RPBE at r²SCAN's lattice gives a C–Sn defect pair (C_{i}–Sn_{Si}) in elemental silicon (charge 0, Cs symmetry, local vibrational mode: the 3rd highest of 3, mostly of atoms other than the defect's C) a harmonic mode frequency ω (64-site supercell, Brillouin zone sampled at one point) of 532 1/cm.